Computed values

Task: estimate the ωB97X-D3(BJ) result for gaseous ZrCl4(SMe2) (name: tetrachloro(dimethyl sulfide)zirconium).
Answer: centre-to-ligand Zr–Cl distance 2.338 Å, internuclear separation R(Zr–S) 2.751 Å, min ∠Cl-Zr-Cl 99 °, maximum Cl-Zr-Cl angle 121 °, smallest ∠(Cl–Zr–S) 79 ° and maximum Cl-Zr-S angle 176 °

Task: estimate the ωB97X-D3(BJ) result for gaseous ZrCl3(OEt) (name: trichloro(ethoxo)zirconium).
Answer: centre-to-ligand Zr–Cl distance 2.341 Å, internuclear separation R(Zr–O) 1.865 Å, min ∠Cl-Zr-Cl 110 °, maximum Cl-Zr-Cl angle 111 °, smallest ∠(Cl–Zr–O) 108 ° and maximum Cl-Zr-O angle 109 °

Q: What does ωB97X-D3(BJ) give for gaseous ZrCl2(NH2)⁺ (singlet, cation of: amidodichlorozirconium)?
A: The centre-to-ligand Zr–Cl distance is 2.272 Å, the internuclear separation R(Zr–N) is 1.947 Å, the angle Cl-Zr-Cl is 118 ° and the angle subtended at Zr by Cl and N is 110 °.

Q: What does ωB97X-D3(BJ) give for gaseous ZrCl(NH2)2⁺ (singlet, cation of: diamidochlorozirconium)?
A: The internuclear separation R(Zr–Cl) is 2.295 Å, the centre-to-ligand Zr–N distance is 1.966 Å, the angle subtended at Zr by Cl and N is 117 ° and the angle N-Zr-N is 113 °.

Task: estimate the PBE0-D3(BJ) result for gaseous ZrCl3I.
Answer: Zr-Cl bond length (central atom to ligand) 2.313 Å, Zr-I bond length (central atom to ligand) 2.686 Å, IAO charge on the central Zr 1.16 e and QTAIM charge on the central Zr 2.28 e

Task: estimate the ωB97X-D3(BJ) result for gaseous ZrCl2(OtBu) (name: (tert-butoxo)dichlorozirconium).
Answer: centre-to-ligand Zr–Cl distance 2.361 Å, internuclear separation R(Zr–O) 1.880 Å, angle Cl-Zr-Cl 124 ° and angle subtended at Zr by Cl and O 118 °

Task: estimate the ωB97X-D3(BJ) result for gaseous ZrCl(OH)⁻ (doublet, anion of: chloro(hydroxo)zirconium).
Answer: internuclear separation R(Zr–Cl) 2.453 Å, internuclear separation R(Zr–O) 1.960 Å and angle subtended at Zr by Cl and O 179 °

Q: What does ωB97X-D3(BJ) give for the metathesis reaction ZrCl4 + SiH(CH3)3 → ZrHCl3 + SiCl(CH3)3 in the gas phase?
A: The length of the reacting Zr–Cl bond in the first reactant is 2.31 Å, the Mayer bond order in reactant 1 of the Zr–Cl bond involved in the reaction is 1.12, the Hirshfeld atomic charge on zirconium in reactant 1 is 0.63 e, the internuclear distance of the reacting Si–H bond in the second reactant is 1.49 Å, the Si–H Mayer bond order in the second reactant (reacting bond) is 0.94 and the Hirshfeld charge on Si in the second reactant is 0.36 e.

Q: What does ωB97X-D3(BJ) give for gaseous ZrCl3(OEt)⁺ (doublet, cation of: trichloro(ethoxo)zirconium)?
A: The centre-to-ligand Zr–Cl distance is 2.277 Å, the internuclear separation R(Zr–O) is 2.127 Å, the min ∠Cl-Zr-Cl is 113 °, the maximum Cl-Zr-Cl angle is 114 °, the smallest ∠(Cl–Zr–O) is 103 ° and the maximum Cl-Zr-O angle is 110 °.

Task: estimate the ωB97X-D3(BJ) result for gaseous ZrCl⁺ (triplet, cation of: zirconium monochloride).
Answer: internuclear separation R(Zr–Cl) 2.234 Å

Task: estimate the ωB97X-D3(BJ) result for the reactant-side complex (gas-phase insertion, ZrCl4 + SiF2 → Zr(SiClF2)Cl3) (singlet spin state).
Answer: d(Zr–Cl) for the bond broken by the reaction 2.46 Å, Mayer bond index of the Zr-Cl bond that the reaction cleaves 0.71, zirconium–silicon distance for the bond that the reaction forms 3.43 Å, Mayer bond order (MBO) of the Zr–Si bond created during the reaction 0.05, silicon–chlorine distance for the bond that the reaction forms 2.52 Å and Mayer bond order (MBO) of the Si–Cl bond created during the reaction 0.45

Q: What does ωB97X-D3(BJ) give for the gas-phase insertion ZrCl4 + SiF2 → Zr(SiClF2)Cl3?
A: The length of the reacting Zr–Cl bond in the first reactant is 2.31 Å, the Mayer bond order in reactant 1 of the Zr–Cl bond involved in the reaction is 1.12 and the Hirshfeld atomic charge on zirconium in reactant 1 is 0.63 e.

Q: What does ωB97X-D3(BJ) give for the transition state of the gas-phase abstraction reaction between ZrCl4 and SiH3 to give ZrCl3 and SiH3Cl (along the doublet reaction coordinate)?
A: The length of the breaking Zr–Cl bond is 2.50 Å, the MBO of the breaking Zr–Cl bond is 0.61, the Si-Cl distance (forming bond) is 2.36 Å and the BO_Mayer(Si–Cl) of the forming bond is 0.60.

Task: estimate the ωB97X-D3(BJ) result for the transition state for the gas-phase protolysis reaction ZrCl4 + N2H4 → Zr(NH2NH)Cl3 + HCl (S = 0 pathway).
Answer: length of the breaking Zr–Cl bond 3.03 Å, MBO of the breaking Zr–Cl bond 0.24, length of the breaking H–N bond 2.26 Å, MBO of the breaking H–N bond 0.02, Zr-N distance (forming bond) 2.05 Å and BO_Mayer(Zr–N) of the forming bond 1.26

Task: estimate the ωB97X-D3(BJ) result for the gas-phase ligand exchange ZrCl4 + AlI3 → ZrCl3I + AlClI2.
Answer: length of the reacting Zr–Cl bond in the first reactant 2.31 Å, Mayer bond order in reactant 1 of the Zr–Cl bond involved in the reaction 1.12, Hirshfeld atomic charge on zirconium in reactant 1 0.63 e, internuclear distance of the reacting Al–I bond in the second reactant 2.43 Å, Al–I Mayer bond order in the second reactant (reacting bond) 1.29 and Hirshfeld charge on Al in the second reactant 0.35 e

Q: What does ωB97X-D3(BJ) give for gaseous ZrCl3(acac)⁺ (doublet, cation of: (acetylacetonato)trichlorozirconium)?
A: The centre-to-ligand Zr–Cl distance is 2.296 Å, the shortest central atom–ligand distance d(Zr–O) is 2.201 Å, the maximum Zr–O distance (central atom to ligand) is 2.275 Å, the min ∠Cl-Zr-Cl is 103 °, the maximum Cl-Zr-Cl angle is 116 ° and the smallest ∠(Cl–Zr–O) is 86 °.

Q: What does PBE0-D3(BJ) give for gaseous ZrCl (remark: spin-orbit coupling is treated only roughly; a ground state's spin is unsure)?
A: The Zr-Cl bond length (central atom to ligand) is 2.345 Å, the IAO charge on the central Zr is 0.41 e and the QTAIM charge on the central Zr is 0.69 e.

Q: What does PBE0-D3(BJ) give for gaseous ZrCl2(OiPr)2?
A: The Zr-Cl bond length (central atom to ligand) is 2.373 Å, the Zr-O bond length (central atom to ligand) is 1.884 Å, the IAO charge on the central Zr is 1.44 e and the QTAIM charge on the central Zr is 2.51 e.

Q: What does ωB97X-D3(BJ) give for gaseous ZrCl3(OSiH3) (name: trichloro(siloxo)zirconium)?
A: The centre-to-ligand Zr–Cl distance is 2.331 Å, the internuclear separation R(Zr–O) is 1.891 Å, the min ∠Cl-Zr-Cl is 110 °, the maximum Cl-Zr-Cl angle is 111 °, the smallest ∠(Cl–Zr–O) is 108 ° and the maximum Cl-Zr-O angle is 109 °.